DFT results

Fe2OF4 (Amm2) by r2SCAN+U → bulk modulus K 118 GPa
PbZnO3 (R-3) by r2SCAN → calculated band gap 0.36 eV
CuAl2-type FeGe2 (312) surface by PBEsol → work function 4.48 eV
ZnPtS2 (P42/mmc) by r2SCAN+rVV10 → total magnetic moment per atom 0.00 Bohr magnetons per atom
Fe2Pd3CuAl6 (P4/mmm) by r2SCAN → site magnetic moment (max.) 2.02 μB, μ0M 0.00 T, magnitude of the spin polarization at the Fermi level 0.00 %, energy gain of the FM state over the most stable alternative spin configuration -106 meV per magnetic atom
TiMo2N4 (C2/m) by r2SCAN → mass per unit volume 6.57 g cm⁻³, energy relative to competing phases 240 meV/atom, E_coh per atom 5.81 eV/atom, density of states at the Fermi level 0.41 per eV per atom
CoInTeO5 (P21/m) by r2SCAN+U+rVV10 → average volume per atom 13.6 Å^3/atom
TiFeCoGe (F-43m) by r2SCAN → modulus of rigidity (G) 108 GPa, Young modulus 271 GPa
Ta2VMnFe2Sb3 (P3m1) by r2SCAN (remark: the magnetic order is undecided) → site magnetic moment (max.) 2.67 μB, μ0M 0.07 T, magnitude of the spin polarization at the Fermi level 100 %
HgIn2SnAs4 (I-42m), (312) surface by r2SCAN+rVV10 → γ_surf 0.73 J m⁻²
Sr2Bi2O7 (Imma), (110) surface by r2SCAN (remark: may be polar) → γ_surf 1.03 J m⁻²
ScRhB (Cmcm) by r2SCAN → total magnetic moment per atom 0.00 Bohr magnetons per atom